DFT results

We ran B2GP-PLYP-D3(BJ)//ωB97X-D3(BJ) on the gas-phase ion-pair formation e⁻ + GaMe2(OH2) → GaMe(OH2)⁺ + CH3⁻ + e⁻ (remark: not checked against measurements) and found that its thermochemical onset at 0 K is 8.42 eV. We ran PBE0-D3(BJ)//ωB97X-D3(BJ) on the gas-phase dissociative electron attachment e⁻ + SiH(NsBu2) → SiH + NsBu2⁻ (remark: not checked against measurements) and found that its thermochemical onset at 0 K is 3.14 eV. We ran B2GP-PLYP-D3(BJ)//ωB97X-D3(BJ) on the gas-phase ion-pair formation e⁻ + Sn(iPr)(NMe2) → Sn(NMe2)⁺ + iPr⁻ + e⁻ (remark: not checked against measurements) and found that its thermochemical onset at 0 K is 8.65 eV. We ran B2GP-PLYP-D3(BJ)//ωB97X-D3(BJ) on the gas-phase dipolar dissociation e⁻ + Si2H5 → SiH2⁻ + SiH3⁺ + e⁻ (remark: not checked against measurements) and found that its thermochemical onset at 0 K is 9.45 eV. When the gas-phase dissociative ionization e⁻ + WCp(CO)(NO) → WCp(CO)⁺ + NO + 2 e⁻ is calculated with r2SCAN-D4//ωB97X-D3(BJ) (remark: not checked against measurements; a ground state's spin is unsure), the thermochemical onset at 0 K is 10.87 eV. We ran PBE0-D3(BJ)//ωB97X-D3(BJ) on Cl⁻ production by DEA to gas-phase IrCl3(OH) with IrCl2(OH) as the neutral fragment (remark: not checked against measurements; a ground state's spin is unsure) and found that its thermochemical onset at 0 K is -1.00 eV. When electron-impact ion-pair formation of Ni⁺ and Cl⁻ from gas-phase NiCl is calculated with PBE0-D3(BJ)//ωB97X-D3(BJ) (remark: not checked against measurements; the double hybrid and the other functionals disagree), the thermochemical onset at 0 K is 8.06 eV. We ran B2GP-PLYP-D3(BJ)//ωB97X-D3(BJ) on the appearance of F⁺ from gaseous TiF2 under electron impact (co-products: TiF + 2 e⁻) (remark: not checked against measurements) and found that its thermochemical onset at 0 K is 23.82 eV. We ran PBE0-D3(BJ)//ωB97X-D3(BJ) on the gas-phase dissociative ionization e⁻ + BCl2(acac) → BCl(acac)⁺ + Cl + 2 e⁻ (acac: acetylacetonato) (remark: not checked against measurements) and found that its thermochemical onset at 0 K is 9.47 eV. We ran B2GP-PLYP-D3(BJ)//ωB97X-D3(BJ) on H⁻ production by DEA to gas-phase SbH2(NH2) with SbH(NH2) as the neutral fragment (remark: not checked against measurements) and found that its thermochemical onset at 0 K is 2.09 eV. We ran B2GP-PLYP-D3(BJ)//ωB97X-D3(BJ) on the gas-phase ion-pair formation e⁻ + CoCl2(SMe2) → CoCl(SMe2)⁺ + Cl⁻ + e⁻ (remark: not checked against measurements) and found that its thermochemical onset at 0 K is 7.32 eV. We ran B2GP-PLYP-D3(BJ)//ωB97X-D3(BJ) on the gas-phase dissociative electron attachment e⁻ + Rh(EtCp)(cod) → Rh(cod) + EtCp⁻ (cod: 1,5-cyclooctadiene) (remark: not checked against measurements) and found that its thermochemical onset at 0 K is 2.62 eV. We ran PBE0-D3(BJ)//ωB97X-D3(BJ) on the gas-phase dissociative ionization e⁻ + WEtF5 → WF5⁺ + C2H5 + 2 e⁻ (remark: not checked against measurements) and found that its thermochemical onset at 0 K is 10.91 eV. When the dissociative attachment process e + InF2I → I + InF2⁻ in the gas phase is calculated with PBE0-D3(BJ)//ωB97X-D3(BJ) (remark: not checked against measurements), the thermochemical onset at 0 K is -0.50 eV. We ran r2SCAN-D4//ωB97X-D3(BJ) on the gas-phase dissociative electron attachment e⁻ + dmamp → (CH3)2NCH2C(CH3)2 + O⁻ (parent molecule: 1-dimethylamino-2-methyl-2-propoxyl radical) (remark: not checked against measurements) and found that its thermochemical onset at 0 K is 2.59 eV. We ran PBE0-D3(BJ)//ωB97X-D3(BJ) on the gas-phase dissociative ionization e⁻ + AlMe2(nBu) → AlMe2 + nBu⁺ (rearranged) + 2 e⁻ (remark: not checked against measurements) and found that its thermochemical onset at 0 K is 10.23 eV.